Task: estimate the r²SCAN+rVV10 result for 6R-TaSe2 (initial structure: R3m, variant 2) (remark: doubtful: it includes the strain energy of another functional's geometry).
Answer: energy difference ΔE with respect to the trigonal prismatic 2H phase 3.96 meV/atom